Calculated properties

SiOCH model surface of methylated a-SiO2 (2.8 Si-CH3/nm², 1.4 OH/nm²), TiI4 adsorbed on a full inhibitor layer of (dimethylamino)trimethylsilane (bound by SiMe3(NMe2) + H* → SiC3H9* + C2H7N; 0.7 per nm²), 1.45 nm² periodic slab model
functional: optB88-vdW//r²SCAN+rVV10
remark: not checked against measurements; one patch of a glass that a learned potential made; the slab may have a lower form
energy of molecular adsorption, with negative values meaning bound: -0.83 eV

OH-terminated monoclinic HfO2(-111) (2.3 terminal and 2.3 bridging OH nm⁻²), HfCl4 adsorbed on a full inhibitor layer of aniline (bound by aniline + OH* → C6H6N* + H2O; 4.6 per nm²), less one molecule per cell,, 1.31 nm² periodic slab model
functional: optB88-vdW//r²SCAN+rVV10
remark: not checked against measurements
energy of molecular adsorption, with negative values meaning bound: -0.75 eV